Pt2NiCoAl6 in P3m1 by MACE-MPA-0 (machine-learned potential) -> single-crystal elastic constant C44 81.70 GPa, Poisson's ratio (Voigt–Reuss–Hill average) 0.295, longitudinal wave speed cL in a polycrystal 5.828 km s⁻¹, transverse acoustic velocity vT in polycrystalline form 3.144 km s⁻¹, Debye temperature ΘD from the average sound velocity 423.0 K
B3Os2 in P63/mmc, No. 194 by r2SCAN -> single-crystal elastic constant C44 226.9 GPa, Poisson's ratio (Voigt–Reuss–Hill average) 0.248, longitudinal wave speed cL in a polycrystal 6.678 km s⁻¹, transverse acoustic velocity vT in polycrystalline form 3.864 km s⁻¹, Debye temperature ΘD from the average sound velocity 601.7 K
Mn3Ge in Pm-3n, on the lattice of Mo3Ge by r2SCAN -> single-crystal elastic constant C44 30.69 GPa, largest single-site spin moment (m_max) 3.740 Bohr magnetons, Poisson's ratio (Voigt–Reuss–Hill average) 0.266, longitudinal wave speed cL in a polycrystal 4.665 km s⁻¹, transverse acoustic velocity vT in polycrystalline form 2.635 km s⁻¹, Debye temperature ΘD from the average sound velocity 353.8 K [experimental value: unstrained Mn3Ge (D0_19, P63/mmc): ordered moment = 2.4 μB (for Mn, 77 K, composition Mn3.4Ge)]
BaLi4Sb2 in R-3m by PET-MAD-S 1.6 (machine-learned potential) -> single-crystal elastic constant C44 16.96 GPa, Poisson's ratio (Voigt–Reuss–Hill average) 0.187, longitudinal wave speed cL in a polycrystal 3.897 km s⁻¹, transverse acoustic velocity vT in polycrystalline form 2.419 km s⁻¹, Debye temperature ΘD from the average sound velocity 272.3 K
NiV7 in I4/mmm, No. 139 by MACE-MPA-0 (machine-learned potential) -> single-crystal elastic constant C44 47.63 GPa, Poisson's ratio (Voigt–Reuss–Hill average) 0.380, longitudinal wave speed cL in a polycrystal 6.331 km s⁻¹, transverse acoustic velocity vT in polycrystalline form 2.783 km s⁻¹, Debye temperature ΘD from the average sound velocity 397.4 K
MoTaW6 in P4/mmm, No. 123 by EAM (force field) -> single-crystal elastic constant C44 142.9 GPa, Poisson's ratio (Voigt–Reuss–Hill average) 0.290, longitudinal wave speed cL in a polycrystal 5.150 km s⁻¹, transverse acoustic velocity vT in polycrystalline form 2.799 km s⁻¹, Debye temperature ΘD from the average sound velocity 368.3 K
CoFe2NiTi in P4mm, No. 99 by PET-OMat-S (machine-learned potential) -> single-crystal elastic constant C44 82.47 GPa, Poisson's ratio (Voigt–Reuss–Hill average) 0.360
VPO5 in P4/nmm, started as P4/nmm by PET-OMAD-S (machine-learned potential) -> single-crystal elastic constant C44 13.79 GPa, Poisson's ratio (Voigt–Reuss–Hill average) 0.242, longitudinal wave speed cL in a polycrystal 5.371 km s⁻¹, transverse acoustic velocity vT in polycrystalline form 3.134 km s⁻¹, Debye temperature ΘD from the average sound velocity 452.8 K
FeHf3 in Pm-3n, No. 223 by r2SCAN (remark: not the ground state) -> single-crystal elastic constant C44 34.46 GPa, largest single-site spin moment (m_max) 2.761 Bohr magnetons, Poisson's ratio (Voigt–Reuss–Hill average) 0.382, longitudinal wave speed cL in a polycrystal 3.454 km s⁻¹, transverse acoustic velocity vT in polycrystalline form 1.512 km s⁻¹, Debye temperature ΘD from the average sound velocity 188.7 K
NiOs2W in P4/mmm, No. 123, on the lattice of WFe2Ni by MACE-MPA-0 (machine-learned potential) -> single-crystal elastic constant C44 378.4 GPa, Poisson's ratio (Voigt–Reuss–Hill average) 0.337, longitudinal wave speed cL in a polycrystal 7.163 km s⁻¹, transverse acoustic velocity vT in polycrystalline form 3.549 km s⁻¹, Debye temperature ΘD from the average sound velocity 520.9 K
Ti2Al3Co3 in R-3m, on the lattice of Ti2Al3Pt3 by PBEsol -> single-crystal elastic constant C44 48.44 GPa, Poisson's ratio (Voigt–Reuss–Hill average) 0.183, longitudinal wave speed cL in a polycrystal 5.340 km s⁻¹, transverse acoustic velocity vT in polycrystalline form 3.326 km s⁻¹, Debye temperature ΘD from the average sound velocity 442.1 K
Cd6STe5 in P3m1 by PET-MAD-S 1.6 (machine-learned potential) -> single-crystal elastic constant C44 7.80 GPa, Poisson's ratio (Voigt–Reuss–Hill average) 0.387, longitudinal wave speed cL in a polycrystal 3.070 km s⁻¹, transverse acoustic velocity vT in polycrystalline form 1.321 km s⁻¹, Debye temperature ΘD from the average sound velocity 137.9 K
Sr2Au2PAs in P-6m2 by PBEsol+D3 -> single-crystal elastic constant C44 32.54 GPa, Poisson's ratio (Voigt–Reuss–Hill average) 0.245, longitudinal wave speed cL in a polycrystal 3.782 km s⁻¹, transverse acoustic velocity vT in polycrystalline form 2.197 km s⁻¹, Debye temperature ΘD from the average sound velocity 255.8 K
KMg4Sb3 in R-3m, No. 166 by MACE-MPA-0 (machine-learned potential) -> single-crystal elastic constant C44 13.10 GPa, Poisson's ratio (Voigt–Reuss–Hill average) 0.274, longitudinal wave speed cL in a polycrystal 3.516 km s⁻¹, transverse acoustic velocity vT in polycrystalline form 1.961 km s⁻¹, Debye temperature ΘD from the average sound velocity 207.0 K
Cd3Mg2Se3Te2 in R3m, No. 160 by PET-MAD-S 1.6+D3(BJ) (machine-learned potential) -> single-crystal elastic constant C44 13.75 GPa, Poisson's ratio (Voigt–Reuss–Hill average) 0.344, longitudinal wave speed cL in a polycrystal 3.652 km s⁻¹, transverse acoustic velocity vT in polycrystalline form 1.780 km s⁻¹, Debye temperature ΘD from the average sound velocity 192.0 K
Cs2GeBr4 in I4/mmm by PET-MAD-S 1.6 (machine-learned potential) -> single-crystal elastic constant C44 2.81 GPa, Poisson's ratio (Voigt–Reuss–Hill average) 0.319, longitudinal wave speed cL in a polycrystal 2.503 km s⁻¹, transverse acoustic velocity vT in polycrystalline form 1.291 km s⁻¹, Debye temperature ΘD from the average sound velocity 126.8 K
EuGe2NiSn in I4mm, No. 107 by SevenNet-l3i5 (machine-learned potential) -> single-crystal elastic constant C44 14.64 GPa, Poisson's ratio (Voigt–Reuss–Hill average) 0.386, longitudinal wave speed cL in a polycrystal 3.614 km s⁻¹, transverse acoustic velocity vT in polycrystalline form 1.559 km s⁻¹, Debye temperature ΘD from the average sound velocity 191.0 K
Ag2BaSe4Tl in I-42m, No. 121 by PET-OMAD-S (machine-learned potential) -> single-crystal elastic constant C44 12.86 GPa, Poisson's ratio (Voigt–Reuss–Hill average) 0.335, longitudinal wave speed cL in a polycrystal 3.131 km s⁻¹, transverse acoustic velocity vT in polycrystalline form 1.561 km s⁻¹, Debye temperature ΘD from the average sound velocity 174.3 K
DyCuNiGe2 in I-4m2 by MACE-MPA-0 (machine-learned potential) -> single-crystal elastic constant C44 56.59 GPa, Poisson's ratio (Voigt–Reuss–Hill average) 0.310, longitudinal wave speed cL in a polycrystal 4.535 km s⁻¹, transverse acoustic velocity vT in polycrystalline form 2.381 km s⁻¹, Debye temperature ΘD from the average sound velocity 311.2 K
MgHgZn2S4 in I-42m by MACE-MPA-0 (machine-learned potential) -> single-crystal elastic constant C44 33.46 GPa, Poisson's ratio (Voigt–Reuss–Hill average) 0.328, longitudinal wave speed cL in a polycrystal 4.532 km s⁻¹, transverse acoustic velocity vT in polycrystalline form 2.295 km s⁻¹, Debye temperature ΘD from the average sound velocity 271.3 K
AlB2LaO6 in R-3, No. 148 by MACE-MPA-0 (machine-learned potential) -> single-crystal elastic constant C44 43.22 GPa, Poisson's ratio (Voigt–Reuss–Hill average) 0.329, longitudinal wave speed cL in a polycrystal 7.208 km s⁻¹, transverse acoustic velocity vT in polycrystalline form 3.635 km s⁻¹, Debye temperature ΘD from the average sound velocity 550.5 K
CuGa2SbSe2 in I-4m2 by PET-MAD-S 1.6 (machine-learned potential) -> single-crystal elastic constant C44 39.61 GPa, Poisson's ratio (Voigt–Reuss–Hill average) 0.281, longitudinal wave speed cL in a polycrystal 4.163 km s⁻¹, transverse acoustic velocity vT in polycrystalline form 2.298 km s⁻¹, Debye temperature ΘD from the average sound velocity 263.3 K
La2MgO6Ta in R-3, No. 148 by PET-OMat-S (machine-learned potential) -> single-crystal elastic constant C44 62.23 GPa, Poisson's ratio (Voigt–Reuss–Hill average) 0.296, longitudinal wave speed cL in a polycrystal 5.737 km s⁻¹, transverse acoustic velocity vT in polycrystalline form 3.090 km s⁻¹, Debye temperature ΘD from the average sound velocity 437.4 K
Nb3NiRu4 in I4/mmm, No. 139 by PET-OMat-S (machine-learned potential) -> single-crystal elastic constant C44 89.23 GPa, Poisson's ratio (Voigt–Reuss–Hill average) 0.365, longitudinal wave speed cL in a polycrystal 5.537 km s⁻¹, transverse acoustic velocity vT in polycrystalline form 2.551 km s⁻¹, Debye temperature ΘD from the average sound velocity 344.9 K